Simulation summary

Calculations on a C atom (bonded to 3 H and C; one of 2 alike) of intact adsorbed iPrOH on bare MgO(100) (coverage 0.71 per nm²) with PBEsol ΔSCF on r2SCAN+rVV10 geometries (remark: not checked against measurements) yield a C 1s core-level shift (CLS) relative to C bonded to 3 H and C in gas-phase iPrOH, averaged over 2 such atoms of -0.89 eV. Calculations on a C atom (bonded to 2 H and C, and to 2 W of the surface) of intact adsorbed C2H4 on bare W(110) (coverage 0.88 per nm²) with r2SCAN ΔSCF on r2SCAN+rVV10 geometries (remark: not checked against measurements) yield a C 1s CLS (reference: C bonded to 2 H and C in C₂H₄ gas, adsorbate-free surface WF added) of -1.83 eV, an initial-state contribution to the C 1s core-level shift relative to C bonded to 2 H and C in gas-phase C₂H₄ (work function of the adsorbate-free surface added) of 1.72 eV and a final-state part of ΔBE(C 1s) vs. C bonded to 2 H and C in C₂H₄(g) (work function Φ of the adsorbate-free surface added) of -3.55 eV. Calculations on a C atom (in C9H17N2Zr; bonded to H, 2 C and Zr; one of 5 alike) of reacted ZrCp(NMe2)3 (split into C9H17FN2Zr (with F from the slab, on F) and C2H6N (on Si)) on F–Si(100)(2×1) with one Si–F bond per dimer atom (surface coverage 0.85 nm⁻²) with HSE06 ΔSCF on r2SCAN+rVV10 geometries (remark: not checked against measurements; other products may be lower) yield a carbon 1s core-level binding-energy shift relative to carbon bonded to H, 2 carbon and Zr in gaseous cyclopentadienyltris(dimethylamino)zirconium of 0.34 eV. Calculations on a C atom (in C2H5; bonded to 2 H and C, and to Ga of the surface) of reacted GaEt3 (split into C4H10Ga (on O) and C2H5 (on Ga)) on adsorbate-free β-Ga₂O₃(010) (surface coverage 0.73 nm⁻²) with PBEsol ΔSCF on r2SCAN+rVV10 geometries (remark: not checked against measurements; the surface is metastable, as it has a lower form; other products may be lower) yield a core-level C 1s binding-energy shift relative to C bonded to 2 H, C and Ga in gaseous GaEt3 of -0.11 eV. With HSE06 ΔSCF on r2SCAN+rVV10 geometries, we obtain for a C atom (in a molecule with no bond to the surface; bonded to 3 H and C; one of 2 alike) of intact adsorbed Ru(EtCp)2 on monoclinic HfO₂(1̄11) hydroxylated to 2.3 bridged and 2.3 terminal OH groups/nm² (surface coverage 0.76 nm⁻²) (remark: not checked against measurements) a core-level C 1s binding-energy shift (relative to C bonded to 3 H and C in gaseous Ru(EtCp)2) of -0.44 eV. Calculations on As on Ga's site next to C on As's site in zinc-blende GaAs (F-43m) (charge -1, atom: C with 1 As at 2.05 Å and 3 Ga at 2.05 to 2.08 Å, part of the defect) with r2SCAN ΔSCF (remark: such values missed their lab check; one k-point can split like atoms by about 0.3 eV) yield a C 1s XPS chemical shift vs. C on the As site (q = -1) of -0.03 eV, an initial-state term of ΔEB(C 1s) (reference: C on the As site, defect charge -1) of 0.10 eV and a final-state screening term in ΔEB(C 1s) relative to C_As(q = -1) of -0.13 eV. Calculations on a C atom (bonded to 3 H and C) of intact adsorbed HNEtMe on CoSi₂(111) without adsorbates, its outer trilayer consisting of one Co plane between two Si planes (surface coverage 0.91 nm⁻²) with RPBE ΔSCF on r2SCAN+rVV10 geometries (remark: not checked against measurements; the hole is probably overscreened in this small cell) yield a core-level C 1s binding-energy shift (relative to C bonded to 3 H and C in gaseous HNEtMe, after adding the adsorbate-free surface's work function) of 0.24 eV. Calculations on a C atom (bonded to 2 H, C and Al; C-C 1.54 Å, C-Al 1.95 Å) of intact adsorbed AlEt2Cl on α-cristobalite SiO₂ (101) with silanol number αOH = 4.9 nm⁻² (single silanols) (surface coverage 0.61 nm⁻²) with HSE06 ΔSCF on r2SCAN+rVV10 geometries (remark: not checked against measurements) yield a core-level C 1s binding-energy shift (relative to C bonded to 2 H, C and Al in gaseous AlEt2Cl) of -1.14 eV.